compound & space group & system & theory & result \\
\hline
Mg3Pt12Au & P4/mmm, #123 & - & r²SCAN & density of states within about 0.4 eV of the Fermi level 0.768 states/eV per atom \\
LaY2B6 & R-3m, #166 & - & r²SCAN & density of states within about 0.4 eV of the Fermi level 0.372 states/eV per atom; shear modulus (Hill average) 77.37 GPa; Young's modulus (Hill average) 193.4 GPa; highest zone-centre vibration of the computed cell 709.9 cm⁻¹; energy of mixing from YB2 and LaB2 in the P6/mmm structure 51.16 meV/atom; Poisson's ratio (Hill average) 0.250 \\
Sc4Ag2ZnAl & R-3m, #166 & point defect Ag_{Sc}^0 (14-fold site), 32 atoms/cell & r²SCAN+SOC & density of states within about 0.4 eV of the Fermi level 0.731 states/eV per atom \\
Ti2Ir2NiCuGa2 & P-4m2, #115 & point defect Ti_{Cu}^0, 32 atoms/cell & GAM & density of states within about 0.4 eV of the Fermi level 0.758 states/eV per atom \\
CaNi2In2 & P-1 & - & r²SCAN & density of states within about 0.4 eV of the Fermi level 0.628 states/eV per atom; shear modulus (Hill average) 26.91 GPa; Young's modulus (Hill average) 71.68 GPa; Poisson's ratio (Hill average) 0.332; longitudinal speed of sound in a polycrystal 4.082 km/s; transverse speed of sound in a polycrystal 2.049 km/s \\
RuWO5 & Amm2, #38 & - & AM05 & density of states within about 0.4 eV of the Fermi level 0.252 states/eV per atom \\
Nb4N5 & I4/m, #87 & point defect In_{Nb}, 1 out of 16 & HSE12 & density of states within about 0.4 eV of the Fermi level 0.106 states/eV per atom \\
Ni3Co4Al & P4/mmm & - & r²SCAN & density of states within about 0.4 eV of the Fermi level 0.824 states/eV per atom; spin polarisation near the Fermi level -67.94 %; largest spin moment on one atom 1.849 μB \\
Ba2Ti5O9 & P4/mmm & neutral O vacancy (site 3 of 4), 32-atom cell & r²SCAN+D3(BJ)-ATM & density of states within about 0.4 eV of the Fermi level 0.356 states/eV per atom \\
Ti3AlB4 & Pmmm, #47 & - & HSE06 & density of states within about 0.4 eV of the Fermi level 0.315 states/eV per atom \\
ScHfAg & Pnma & - & r²SCAN & density of states within about 0.4 eV of the Fermi level 1.005 states/eV per atom \\
MgSc2Au4In & R-3m, #166 & point defect V_{In}^0, 32 atoms/cell & PBEsol & density of states within about 0.4 eV of the Fermi level 0.496 states/eV per atom \\
ScWCr4 & F-43m, #216 & - & r²SCAN+rVV10 & density of states within about 0.4 eV of the Fermi level 0.632 states/eV per atom \\
Pd2Ag7 & P-62m, #189 & point defect Pd_{Ag}^0 (13-fold site), 27 atoms/cell & AM05 & density of states within about 0.4 eV of the Fermi level 0.319 states/eV per atom \\
Co2NiAl3 & Cmmm & - & HSE06 & density of states within about 0.4 eV of the Fermi level 0.266 states/eV per atom; spin polarisation near the Fermi level 9.35 %; largest spin moment on one atom 1.100 μB \\
PdTe & R-3m & Se substituting for Te, 1 in 14 & r²SCAN+rVV10 & density of states within about 0.4 eV of the Fermi level 0.491 states/eV per atom \\
WAl5 & P6_322, #182 & point defect Re_{Al} (site 2 of 3), dopant: Re, 10% & HSE12s & density of states within about 0.4 eV of the Fermi level 0.270 states/eV per atom \\
Sc2ZnAl & P4/mmm & Y substituting for Sc, 25% Y & LDA & density of states within about 0.4 eV of the Fermi level 0.623 states/eV per atom \\
Zr4CuP & P4/mcc, #124 & - & MVS & density of states within about 0.4 eV of the Fermi level 0.833 states/eV per atom \\
Cu3AsSe4 & I-42m & Mo substituting for As, 1 in 4 & HISS & density of states within about 0.4 eV of the Fermi level 0.086 states/eV per atom \\
CdPd3O4 & Pm-3n, #223 & - & OFR2 & density of states within about 0.4 eV of the Fermi level 0.200 states/eV per atom \\
Co25Pb2 & I4/mmm, #139 & intermediate pair & r²SCAN & density of states within about 0.4 eV of the Fermi level 0.795 states/eV per atom; spin polarisation near the Fermi level -63.72 %; largest spin moment on one atom 1.994 μB \\
TiPtAl & P6_3/mmc, #194 & point defect Al_{Ti}^0, 36 atoms/cell & HSEsol & density of states within about 0.4 eV of the Fermi level 0.474 states/eV per atom \\
WMo & R3, #146 & point defect W_{Mo}^0 (14-fold site), 32 atoms/cell & r²SCAN-L & density of states within about 0.4 eV of the Fermi level 0.526 states/eV per atom \\